First-principles data

[DFT-HSE06] C on O's site with added H near the interface of amorphous Al2O3 on amorphous InGa3Zn2O8, 1.0 Å into the amorphous InGa3Zn2O8 from interface 1 (remark: one site in one model; includes a wider rearrangement of the stack; an unsure charge correction; the passivant doesn't stay bonded at the defect; its depth differs with its charge; not checked against measurements): hydrogen binding energy with respect to interstitial H 5.5 Å into amorphous InGa₃Zn₂O₈ (positive = bound), Fermi level at the valence-band maximum of amorphous InGa₃Zn₂O₈ = 0.06 eV, hydrogen binding energy with respect to interstitial H 5.5 Å into amorphous InGa₃Zn₂O₈ (positive = bound), Fermi level in the middle of the amorphous InGa₃Zn₂O₈ band gap = 0.06 eV, E_B, positive when bound, relative to interstitial H 5.5 Å deep in amorphous InGa₃Zn₂O₈, E_F = E_CBM of amorphous InGa₃Zn₂O₈ = 0.06 eV